- Ba4N2FCl (space group R-3m): DFT (r2SCAN) (remark: doubtful) static dielectric constant 72
- rhombohedral Nb<sub>2</sub>V<sub>3</sub>Al (space group R-3m), ε<sub>biax</sub> = +2.4% in the (11-20) plane: DFT-PBEsol calculated band gap 0.0 eV
- PbGeP2 (space group I-42d): PET-OMAD-S (machine-learned potential) volume 23 Å³/atom
- monoclinic Ag<sub>6</sub>Zn (space group C2/m): DFT (r2SCAN) density of states within about 0.2 eV of the Fermi level 0.267 states/eV per atom
- trigonal HgAlSI (space group P3m1): HSE06+D3 lowest optical phonon at the zone centre (negative if imaginary) 14.75 cm⁻¹
- monoclinic Hf<sub>4</sub>TeSe<sub>3</sub> (space group C2): optB88-vdW (remark: doubtful: it includes the strain energy of another functional's geometry) energy of mixing from HfSe and HfTe in the I41md structure 39.18 meV/atom
- MgYCu3Ag (space group R3m): DFT (r2SCAN) lowest optical phonon at the zone centre (negative if imaginary) 94.32 cm⁻¹
- GaAl5P6 (space group P-4m2), at 3 GPa: GLLB-SC calculated smallest direct gap 2.636 eV
- tetragonal VFe<sub>2</sub>Cu (space group I-4m2): vdW-DF-cx (remark: doubtful) density of states within about 0.2 eV of the Fermi level 0.800 states/eV per atom, mean Fermi velocity 2.601 10⁵ m/s, spin polarisation near the Fermi level -55.56 %, largest spin moment on one atom 1.978 μB
- monoclinic K<sub>4</sub>Li<sub>4</sub>Te<sub>3</sub>Se (space group Pm): DFT (r2SCAN) electron effective mass 0.28 m_e
- Ba2Mg3In (space group R-3m), on the lattice of Ba2Mg3Al: DFT (r2SCAN) mean distance to the nearest neighbour 3.398 Å, mean distance from the In site to its 6 nearest neighbours 3.235 Å
- CS2 (space group Cmce), at 3 GPa: HSE06+D3 calculated band gap 3.4 eV